r2SCAN+rVV10 predicts that sodium on the molybdenum site in 2H-MoTe2 [P63/mmc, hexagonal] has a d_NN(Na–Te) at q = -2 of 2.85 Å and a Na off-site displacement, q = -2 of 0.16 Å.